Simulation summary

v2-sregTM gives Mn3FeAl4 (space group P4/mmm) (biaxially strained by +3% in the (110) plane, cell otherwise fixed) a D(E) averaged from about 0.2 eV below to about 0.2 eV above EF of 0.703 states/eV per atom, a DOS spin polarization near EF of -33.44 % and a largest local magnetic moment (spin contribution) of 2.412 μB.
PBEsol+D3(BJ) predicts that MgAl8 (space group I4/mmm) (remark: doubtful) has a D(E) averaged from about 0.2 eV below to about 0.2 eV above EF of 0.358 states/eV per atom.